First-principles data

| formula | symmetry | case | method | remark | result | expt. |
|---|---|---|---|---|---|---|
| IrScLiSb | F-43m | - | MS2 | - | calculated energy band gap 0.98 eV | - |
| Cu2SrO2 | I4_1/amd | uniaxial strain ε = -1% along [001] | DFT (PBEsol) | without LO-TO splitting | highest Γ-point phonon frequency 618 1/cm | - |
| VTa2TiC2 | Pm | - | DFT (PBEsol) | - | electrical resistivity at 300 K 18.4 uOhm cm | - |
| Na2K2OSe | P4mm | - | DFT (r2SCAN) | without LO-TO splitting | highest Γ-point phonon frequency 263 1/cm | - |
| Pt3PdTi4Ge4 | P-43m | - | DFT (PBEsol) | doubtful | ε(0) 24.5 | - |
| ordered CdSnAs1.5Sb0.5 | C2 | - | DFT (r2SCAN) | - | mean separation ⟨d⟩ between arsenic and its 4 closest neighbors 2.654 Å | - |
| ordered TaSi0.5Ge0.5 | P2/m | - | hybrid DFT (HSE06) | - | N(E) within ~0.2 eV of E_F 0.318 states/eV per atom; average Fermi velocity 9.476 10⁵ m/s; Hill-averaged shear modulus G_H 95.04 GPa; Young's modulus (Voigt–Reuss–Hill average) 243.5 GPa; ν_H 0.281; longitudinal sound speed in the polycrystalline material 5.122 km/s | - |
| ordered Rb0.5K0.5SbS2 | C2 | +1.6% isotropic strain within the (001) plane | PET-OMat-S+D3(BJ) (machine-learned potential) | - | atomic volume 30.8 A^3/atom | - |
| Pd2VMg | P4/mmm | - | hybrid DFT (HSE06) | - | calculated energy band gap 0.00 eV | - |
| AuSrAs | P6_3/mmc | keeping the SrAgAs lattice | SCAN | - | calculated energy band gap 0.00 eV | - |
| HfZrRe4 | F-43m | - | TPSS | - | atomic volume 17.2 A^3/atom | - |
| GaAl4N5 | I-4 | - | DFT (PBEsol) | - | atomic volume 10.7 A^3/atom | - |
| ordered Cd0.5Hg0.5S | R3m | at a pressure of 4.5 GPa | Stillinger-Weber (force field) | - | min. optical phonon freq. at Γ (imag. as negative) 45.05 1/cm | - |
| AlPS2Te2 | P1 | - | DFT (PBEsol) | - | bulk modulus B 20 GPa | - |
| InNi4Ge3 | Im-3m | - | PET-OMat-S (machine-learned potential) | - | atomic volume 13.8 A^3/atom | - |
| ZnIn3Ca | I4mm | - | AM05 | - | E_f -0.25 eV atom⁻¹ | - |
| ordered CdS0.4Se0.2Te0.4 | R3m | - | PET-OMat-S (machine-learned potential) | - | E_f -0.53 eV atom⁻¹ | - |
| ordered Sn0.25Si0.75 | P-3m1 | at a pressure of 1.5 GPa | DFT (PBEsol) | - | min. optical phonon freq. at Γ (imag. as negative) 45.66 1/cm; average κ_L at 300 K 36.78 W/m·K; κ_L (⊥ c, 300 K) 42.66 W/m·K; κ_L,c(300 K) 25.00 W/m·K; average κ_L at 300 K (isotopically pure) 40.27 W/m·K | - |
| ordered CdSi0.5Ge0.5P0.5Sb0.5As | P1 | - | DFT (r2SCAN) | - | E_f -0.13 eV atom⁻¹ | - |
| ordered CdSe0.5S0.5 | P-4m2 | 4/4 SL | DFT (r2SCAN) | - | atomic volume 27.1 A^3/atom | - |
| HgBe2SSe2 | Cmc2_1 | - | M05 | - | calculated energy band gap 3.97 eV | - |
| CrB-type yttrium monosilicide | Cmcm | uniaxial strain ∥ [100]: +1.6%, transverse dimensions constant | r2SCAN+D3(BJ)-ATM | - | calculated energy band gap 0.00 eV | unstrained YSi (Cmcm): band gap 0 eV (metallic, no gap) |
| W2MoZr3Si3 | Amm2 | - | DFT (r2SCAN) | - | N(E) within ~0.2 eV of E_F 0.964 states/eV per atom | - |
| In5NP3As | Imm2 | uniaxial strain ε = -2% along [100] | DFT (r2SCAN) | - | min. optical phonon freq. at Γ (imag. as negative) 46.05 1/cm | - |